## stibnite Sb$_2$S$_3$, Au$_\text{i}$
r²SCAN+rVV10 with HSE06 band edges results
remark: a lower state may be missing; such peaks were too low in GaN
emission peak if radiative (hole capture at charge -1): 0.60 eV

## Al2SbAs in P-4m2, Pb on Al's site, an ordered alloy
r²SCAN+rVV10 with HSE06 band edges results
remark: such peaks were too low in GaN; this method missed its lab check on levels
emission peak if radiative (hole capture at charge 0): 0.79 eV

## In$_3$AlAs$_4$ in No. 215, Pt$_\text{i}$, atomically ordered alloy
r²SCAN+rVV10 with HSE06 band edges results
remark: a lower state may be missing; such peaks were too low in GaN
emission peak if radiative (electron capture at charge +1): 0.47 eV

## MgZnO2 in Pmc21, Pt on Mg's site, an ordered alloy
r²SCAN with HSE06 band edges results
remark: such peaks were too low in GaN
emission peak if radiative (hole capture at charge 0): 1.18 eV

## Ge$_4$SeS$_3$ in No. 2, Zr$_\text{Ge}$, ordered alloy, Wyckoff 2i, site coordination 2 S + 1 Se, d$_{avg}$ = 2.48 Å
r²SCAN+rVV10 with HSE06 band edges results
remark: such peaks were too low in GaN
emission peak if radiative (electron capture at charge +2): 0.76 eV

## YAl3N4 in Cm, K on Y's site, an ordered alloy
r²SCAN with HSE06 band edges results
remark: such peaks were too low in GaN
emission peak if radiative (hole capture at charge -2): 1.46 eV

## Ga$_3$AlP$_4$ in No. 215, Mn$_\text{Al}$, atomically ordered alloy
r²SCAN with HSE06 band edges results
remark: such peaks were too low in GaN; this method missed its lab check on levels
emission peak if radiative (electron capture at charge 0): 1.36 eV

## MgZn3Se4 in P-43m, interstitial Al, an ordered alloy
r²SCAN with HSE06 band edges results
remark: a lower state may be missing; the guest may have taken a host atom's site; such peaks were too low in GaN
emission peak if radiative (electron capture at charge +2): 0.79 eV

## MgZnSe$_2$ in No. 115, Bi$_\text{Zn}$, atomically ordered alloy
r²SCAN+rVV10 with HSE06 band edges + a polaron self-interaction correction results
remark: such peaks were too low in GaN
emission peak if radiative (hole capture at charge 0): 1.14 eV

## zinc-blende AlP, Au$_\text{Al}$
r²SCAN with HSE06 band edges results
remark: such peaks were too low in GaN
emission peak if radiative (electron capture at charge 0): 0.94 eV

## HfSiO4 in I41/amd, Cu on Hf's site
r²SCAN with HSE06 band edges results
remark: an unsure finite-size correction; such peaks were too low in GaN; this method missed its lab check on levels
emission peak if radiative (hole capture at charge -3): 4.24 eV

## wurtzite CdS in No. 186, Pt$_\text{Cd}$
r²SCAN+rVV10 with HSE06 band edges results
remark: such peaks were too low in GaN
emission peak if radiative (electron capture at charge +1): 0.99 eV